Calculated properties

GGA-PBEsol predicts that MoW₂Si₅C₈ [R3m] has a density of states within about 0.4 eV of the Fermi energy of 0.338 states/eV per atom.
GGA-PBEsol gives a neutral Bi vacancy in Bi₂EuO₄Br [P4/mmm] (32-atom host supercell) a density of states within about 0.4 eV of the Fermi energy of 0.662 states/eV per atom, a spin polarization around the Fermi energy of 85.55 %, a net spin magnetization integrated over the cell of 21.01 μB and a largest atomic spin magnetic moment of 5.885 μB.
HSE predicts that a neutral Mo vacancy (site 2 of 2) in Mo2Ir3Rh3 [P-6m2] (24-atom cell) has a density of states within about 0.4 eV of the Fermi energy of 0.483 states/eV per atom.
r²SCAN-L predicts that Sb on the Ge site in gold copper germanide Au₃Cu₂Ge [P4/mmm] (substituted fraction x = 1/4) (remark: doubtful) has a density of states within about 0.4 eV of the Fermi energy of 0.337 states/eV per atom.
r²SCAN gives Mn on the Fe site in FeIr₅ intermetallic [P4/mmm] (substituted fraction x = 1/8) a density of states within about 0.4 eV of the Fermi energy of 0.825 states/eV per atom, a spin polarization around the Fermi energy of -0.48 %, a net spin magnetization integrated over the cell of 0.477 μB and a largest atomic spin magnetic moment of 3.400 μB.
r²SCAN+rVV10 gives Al₃Cu₂CoZrSc₂ [Amm2] a density of states within about 0.4 eV of the Fermi energy of 0.786 states/eV per atom.
HSE predicts that L12 Pt₃Co has a density of states within about 0.4 eV of the Fermi energy of 0.551 states/eV per atom, a spin polarization around the Fermi energy of -1.74 % and a largest atomic spin magnetic moment of 2.480 μB. Experimentally, it has an ordered moment of 1.64 μB (Cu3Au type, for Co, atomically ordered).
r²SCAN+rVV10 gives Sc₂CoAl₈ intermetallic [P4/mmm] a density of states within about 0.4 eV of the Fermi energy of 0.304 states/eV per atom.
HSE gives a neutral Pt vacancy (next to 6 Al and 3 Hf) in HfPtAl intermetallic [P31m] (27-atom host supercell) a density of states within about 0.4 eV of the Fermi energy of 0.337 states/eV per atom.
HSE gives BaAg₂Sn₃ intermetallic [P6/mmm] a density of states within about 0.4 eV of the Fermi energy of 0.340 states/eV per atom.
HSE gives a neutral Rh antisite on the Hf site in YHf₂Rh₃ intermetallic [P4/mmm] (24-atom host supercell) a density of states within about 0.4 eV of the Fermi energy of 0.506 states/eV per atom.
HSE gives Lu substituting for Yb in YbHg [Pm-3m] (1 in 16) (remark: doubtful) a density of states within about 0.4 eV of the Fermi energy of 0.469 states/eV per atom.